First-principles data

According to harmonic transition-state theory on RPBE//rev-vdW-DF2, the formation of Ru(CH₃CH(CH₂)CH₃)Cl(CO)₃* and Al(CH₃CH(CH₂)CH₃)2Cl* from RuCl(CO)₃* and Al(CH₃CH(CH₂)CH₃)3Cl* on the Al-terminated (100) facet of RuAl (remark: a much lower path may exist) has a log10 of the forward rate constant in s⁻¹ (200 °C, per site at unit coverages) of -7.9, a log10 of the forward rate constant in s⁻¹ (300 °C, per site at unit coverages) of -4.2, a log10 of the forward rate constant in s⁻¹ (400 °C, per site at unit coverages) of -1.7 and a log10 of the backward rate constant in s⁻¹ (300 °C, per site at unit coverages) of -0.1. At the PBEsol level, Hᵢ diffusion in monoclinic zirconium(IV) oxide in P2₁/c (path: the lowest for long-range travel within one plane, charge +1) (remark: a rival form or path lies close; not checked against measurements) shows a lowest principal value of the saddle's elastic dipole less the ground state's orientation average (positive if it expands the crystal) of -3.5 eV, a middle principal value of the saddle's elastic dipole less the ground state's orientation average (positive if it expands the crystal) of 1.7 eV and a highest principal value of the saddle's elastic dipole less the ground state's orientation average (positive if it expands the crystal) of 6.3 eV. At the LAK on r2SCAN geometries level, an O atom (bonded to 3 In and 1 Zn; 2.90 Å from the defect) at an O vacancy (charge 0; the missing O was bonded to 2 In and 1 Ga; nearest metals In at 1.5 Å, Ga at 1.9 Å, Zn at 3.0 Å, In at 3.1 Å and Ga at 3.4 Å) in low-density amorphous structure of InGaZnO₄ at 4.75 grams per cubic centimetre (remark: such values missed their lab check; a learned potential made the glass; includes a lasting rearrangement of the glass; the sign means little, as η is near 1) shows a quadrupole coupling C_Q of ¹⁷O of 2.25 MHz. According to HSE06 on r2SCAN geometries, an O atom (neighbours Ga at 1.88 Å (which has 2 O), Zn at 2.04 Å (4 O), Zn at 2.19 Å (5 O), In at 2.29 Å (6 O); 3.13 Å from the defect) at an O vacancy holding one H (charge 0; as H on metal; the missing O was bonded to 1 In, 1 Ga and 1 Zn; nearest metals Zn at 2.0 Å, Ga at 2.2 Å, In at 2.2 Å, Ga at 3.0 Å and Zn at 3.5 Å) in amorphous oxide with a metal composition of In:Ga:Zn = 2:1:1 (remark: a learned potential made the glass; the structure isn't a minimum in HSE06; it may ionize in a larger cell; this form is never the stable one in HSE06) has a net s spin on the atom (in its PAW sphere) of 0.009 electrons and a net p spin on the atom (in its PAW sphere) of 0.092 electrons. According to r2SCAN on r2SCAN+rVV10 geometries, a Hf atom (bonded to 4 F, and to 3 O of the surface) of intact adsorbed HfF4 on dehydrated amorphous SiO₂ with strained, exposed Si sites and 1.4 free OH/nm² (coverage 0.69 per nm²) (remark: one small patch, and a learned potential made the glass; the surface is metastable, as it has a lower form; partly dissociated, with a bond stretched by over 18%; at best metastable, as a reacted form is lower) has a Bader charge of Hf (ground state) of 2.74 e, a Bader charge of Hf (with the core hole, counting its charge) of 2.97 e and an adsorbate's gain of Bader electrons with the core hole (which overstates the charge transfer) of 0.34. According to r2SCAN with semicore states, a Zn atom (bonded to 4 O at 1.91 to 1.97 Å) in amorphous In-Ga-Zn oxide (In:Ga:Zn = 5:1:6) (defect-free, quenched sample 2) (remark: such values missed their lab check; a learned potential made the glass) has a quadrupole coupling C_Q of ⁶⁷Zn of -17.7 MHz. According to r2SCAN-D4//ωB97X-D3(BJ), the gas-phase silylation reaction MoO₂F₂ + SiH₂Cl₂ → MoO₂(SiHCl₂)F + HF (remark: not checked against measurements; a species has a lower, rearranged form) has a reaction enthalpy at 298 K of 130.6 kJ/mol. At the r2SCAN+rVV10//rev-vdW-DF2 level, Ir(cyclo[CCHCHCHCH])(C2H4)2 adsorbed on Si-terminated IrSi(011) (axes b < a < c) (remark: the same calculation in rev-vdW-DF2 missed its lab check) shows a formation energy (against Ir(s), CH4(g) and H2(g)) of 9.29 eV. According to optB88-vdW//rev-vdW-DF2, CH₃C(C)C(C)CHCHCC* → CH₂C(C)C(C)CHCHCC* + H* on Ru(0001) (remark: the same calculation in rev-vdW-DF2 missed its lab check) has an activation barrier from the adsorbed reactant of 0.89 eV. At the ωB97M-V//ωB97X-D3(BJ) level, the gas-phase dissociation VO2 → VO + O (remark: not checked against measurements; unsure, as CCSD(T) disagrees) shows a bond dissociation energy at 0 K of 5.35 eV. According to HISS, nitrogen incorporated in place of oxygen in an amorphous oxide of In, Ga and Zn in the atomic ratio 1:4:1 (at an O site originally bonded to Ga at 1.91 Å, Zn at 1.92 Å, In at 2.44 Å) (remark: a learned potential made the glass; not checked against measurements, and a related check on crystals missed; one site in one model) has a reaction energy of filling the O vacancy (negative if favourable) (from ½N2, charge 0 when empty and -1 when filled, Fermi level at the conduction band minimum) of -1.26 eV and a reaction energy of filling the O vacancy (negative if favourable) (from ½N2, charge +2 when empty and -1 when filled, Fermi level at the conduction band minimum) of -1.51 eV. At the r2SCAN on r2SCAN+rVV10 geometries level, a surface Co atom (bonded to 9 Co, and to 2 C and O of the adsorbate; 0.1 Å above the adsorbate-free surface's top heavy atom) beside intact adsorbed acetylacetone (enol) on bare Co(0001) (coverage 1.19 per nm²) shows a Bader charge of Co (ground state) of 0.14 e, a Bader charge of Co (with the core hole, counting its charge) of 0.02 e, a local spin moment of Co (ground state) of 1.59 μB and a local spin moment of Co (with the core hole) of 0.28 μB. According to PW6B95-D3(BJ)//ωB97X-D3(BJ), the Al(CH₃)₂ + CH₄ abstraction channel of the gas-phase AlH(CH₃)₂ + CH₃ reaction has a reaction enthalpy at 298 K of -89.1 kJ/mol. At the HSE06 level, substitutional defect Ga_Sn in an unsupported 1T-SnSe₂ sheet one monolayer thick (remark: one charge is never the lowest in HSE06 (negative U); such values missed their lab check) shows a transition level above valence band (+1/0) of 1.07 eV, a transition level below conduction band (+1/0) of 0.45 eV, a transition level relative to the vacuum level (+1/0) of -5.51 eV, a transition level above valence band (0/-1) of 0.55 eV, a transition level below conduction band (0/-1) of 0.98 eV and a transition level relative to the vacuum level (0/-1) of -6.03 eV. At the harmonic transition-state theory on r2SCAN+rVV10//rev-vdW-DF2 level, CH₄* → CH₃* + H* on Mo(321) (remark: the same calculation in rev-vdW-DF2 missed its lab check on barriers) shows a log10 of the forward rate constant in s⁻¹ (200 °C) of 7.8, a log10 of the forward rate constant in s⁻¹ (300 °C) of 8.5, a log10 of the forward rate constant in s⁻¹ (400 °C) of 8.9, a log10 of the backward rate constant in s⁻¹ (300 °C, per site at unit coverages) of -0.5 and a log10 of the reaction probability per collision from the gas (300 °C) of -2.6. At the r2SCAN ΔSCF on r2SCAN+rVV10 geometries level, a surface Cu atom (bonded to 9 Cu, and to Ta of the adsorbate; 0.1 Å below the adsorbate-free surface's top heavy atom) beside intact adsorbed TaCl5 on clean (111) surface of copper (coverage 1.14 per nm²) (remark: its lab check passed, but had no case like this) shows a core-level Cu 2p3/2 binding energy (from the Fermi level, calibrated to one measured line) of 933.19 eV, a core-level Cu 2p3/2 binding-energy shift (relative to the substrate's own line) of 0.39 eV, an initial-state part of the Cu 2p3/2 shift (relative to the substrate's own line) of 0.58 eV and a final-state (screening) part of the Cu 2p3/2 shift (relative to the substrate's own line) of -0.19 eV. According to r2SCAN, an In atom (bonded to 5 O at 2.04 to 2.21 Å) in amorphous oxide with a metal composition of In:Ga:Zn = 3:1:2 (defect-free, quenched sample 3) (remark: such values missed their lab check, which had only other elements; a learned potential made the glass; the sign means little, as η is near 1) has a quadrupole coupling C_Q of ¹¹⁵In of -283 MHz and a field-gradient asymmetry η of 0.92. At the r2SCAN+rVV10 level, the etch step CHF3(g) → CHF2 (on 1 Pd) + F (on 3 Pd) (CHF3 breaking its C-F bond) on bare Pd(111) (1.05 nm² cell) (remark: r2SCAN+rVV10's magnetism here may be an artefact) shows a F-C distance at the transition state (a bond that the reaction breaks) of 1.86 Å and a lower bound on the transition state's imaginary frequency of 574 cm-1. According to ωB97M-V//ωB97X-D3(BJ), gaseous Mo(NtBu)Cl2⁻ (doublet, anion of: (tert-butylimido)dichloromolybdenum) (remark: a ground state's spin is unsure) has an electronic energy of the quartet relative to the doublet of 0.07 eV. According to r2SCAN+rVV10//rev-vdW-DF2, the reaction cyclo[CH(O)CHCHCHCH]* → (Cp)* + O* on W(110) (remark: not checked against measurements) has a reaction energy (each species adsorbed separately) of -1.64 eV. According to HSE06 (partly with r2SCAN force constants) + T-matrix and Boltzmann transport, a scandium-on-zinc substitution (ScZn) in wurtzite zinc monoxide in P6₃mc (charge +1, no free-carrier scattering, 1e20 defects/cm³) (remark: the same calculation in r2SCAN missed its lab check on dopants that give free carriers; the longest shear waves are probably too slow) has a mean phonon-defect scattering rate from the mass change alone (0.5 THz) of 0.0010 ns⁻¹ and a mean phonon-defect scattering rate from the mass change alone (1 THz) of 0.016 ns⁻¹. According to B2GP-PLYP-D3(BJ)//ωB97X-D3(BJ), IrO₂⁺ formation from gas-phase IrO₂H (e⁻ + IrO₂H → IrO₂⁺ + H + 2e⁻) (remark: not checked against measurements) has a thermochemical threshold energy at 0 K of 13.68 eV. According to rev-vdW-DF2, SiH3N(CH3)2 adsorbed on Si-terminated TaSi2(10-12) (remark: some starts fell apart, so it may be short-lived) has a zero-point energy change on adsorption of 0.03 eV, a net Bader charge on the adsorbate of -0.75 e, a work function change on adsorption (one adsorbate per 1.53 nm²) of -0.80 eV and a highest harmonic wavenumber of the adsorbate of 3033 cm-1. At the HSE06 on r2SCAN geometries level, an O atom (neighbours Ga at 1.91 Å (which has 5 O), Ga at 1.92 Å (5 O), Zn at 2.02 Å (5 O); 2.94 Å from the defect) at an O vacancy (charge 0; the missing O was bonded to 2 Ga and 2 Zn; nearest metals Ga at 1.5 Å, Ga at 1.7 Å, Zn at 2.5 Å, Zn at 2.6 Å and Ga at 3.3 Å) in amorphous Ga-Zn oxide (Ga:Zn = 5:1) (remark: such values missed their lab check; a learned potential made the glass) shows a quadrupole coupling C_Q of ¹⁷O of -2.46 MHz and a field-gradient asymmetry η of 0.21. According to HSE06 + Boltzmann transport with a constant relaxation time, LaRu₃Si₂ in P6/mmm (r2SCAN structure) (remark: the same calculation in r2SCAN missed its lab check on Hall coefficients for a constant mean free path; the mean Hall coefficient's sign depends on the scattering that is assumed; so anisotropic that a polycrystal's value can lie far from the mean) has an ordinary weak-field Hall coefficient at 295 K (negative if electron-like) (field along a) of 5.78 ×10⁻¹⁰ m³/C, an ordinary weak-field Hall coefficient at 295 K (negative if electron-like) (field along c) of -28.6 ×10⁻¹⁰ m³/C and an ordinary weak-field Hall coefficient at 295 K (negative if electron-like) (averaged over directions) of -5.67 ×10⁻¹⁰ m³/C. At the HSE06 level, a Si dangling bond (backed by three O) with As in place of the Si near the interface of SiO2 on Si(001) (3.1 Å into the amorphous SiO2 from interface 1) (remark: one site in one model; shallow levels aren't counted) shows a stable charge across the gap of Si of 0.00 e. According to PBEsol on r2SCAN geometries, the (111) γ-surface point halfway along 1/6[112̄] in a random fcc Ag₀.₇₅Pd₀.₂₅ alloy (without segregation) (remark: not checked against measurements) has a generalized stacking fault energy of 150 mJ/m². According to HSE06, polar orthorhombic (Pca21) HfO2 with Sr on 6.25% of the cation sites and compensating vacancies on 3.12% of the O sites, with the dopants filling adjacent cation planes in turn, normal to the polar phase's c axis (stress-free, Hf30Sr2O62 cell, single domain, axis 1 the long one and 3 along the polarization as counted from fluorite) (remark: not checked against measurements) has an elastic constant C44 of 84 GPa, an elastic constant C55 of 70 GPa and an elastic constant C66 of 105 GPa. At the r2SCAN level, an interstitial boron atom (Bᵢ) in nickel monosilicide in Pnma (most stable site, B next to 4 Si and 6 Ni) shows a vibrational energy ħω of B in the fixed host (lowest of three modes) of 47 meV, a vibrational energy ħω of B in the fixed host (middle of three modes) of 63 meV and a vibrational energy ħω of B in the fixed host (highest of three modes) of 66 meV. At the r2SCAN+rVV10 level, single Mn atom on freestanding pristine monolayer GaS (where it lands) shows a Bader charge of Mn of 0.61 e, a Hirshfeld moment of Mn of 5.27 μB, a net spin moment of 5 μB and a shortest Mn-S distance of 2.68 Å. At the B2GP-PLYP-D3(BJ)//ωB97X-D3(BJ) level, the gas-phase bond fission of NbO(NH₂) yielding Nb(NH₂) + O (remark: not checked against measurements) shows a bond dissociation energy at 0 K of 7.53 eV. At the r2SCAN+rVV10 level, the reaction Cl* + H* → HCl(g) (recombinative desorption) at neighbouring atoms of two dimers in one row (Si-Cl and Si-H) on otherwise adsorbate-free Si(001) 2×1 surface with one Sn atom in the subsurface directly under the adsorption site (2.36 nm² cell) shows a zero-point correction to the reaction energy (to the separated products) of -0.08 eV.